DFT results

With GGA-PBEsol, we obtain for ordered Sn$_{0.25}$Si$_{1.75}$GeC (No. 156) (under 10 GPa pressure) (remark: doubtful: the cells may differ in a second way, such as a distortion that only some of them made, so their differences needn't come from the stated change) an electronic DOS in a window of about ±0.4 eV centered on the Fermi energy of 0.283 states/eV per atom.
Calculations on Zr5TiN6 (Pmmm) (-3% biaxial strain in the (001) plane) with GGA-PBE yield an electronic DOS in a window of about ±0.4 eV centered on the Fermi energy of 0.340 states/eV per atom.
Calculations on Pd$_{11}$Fe$_{4}$Mn (No. 8) with GGA-PBE yield an electronic DOS in a window of about ±0.4 eV centered on the Fermi energy of 0.861 states/eV per atom, an electron spin polarization in an energy window around E$_{F}$ of -42.92 % and a largest local spin magnetic moment μ$_{spin}$ of 3.741 μB.
With GGA-PBE, we obtain for Fe$_{2}$CuSr$_{3}$O$_{6}$ (No. 123) (+0.75% [100] uniaxial strain) an electronic DOS in a window of about ±0.4 eV centered on the Fermi energy of 0.383 states/eV per atom, an electron spin polarization in an energy window around E$_{F}$ of -59.89 %, a largest local spin magnetic moment μ$_{spin}$ of 3.018 μB, a strain energy E$_{s}$ of 0.405 meV/atom and a σ (uniaxial, tension positive) of 1.358 GPa.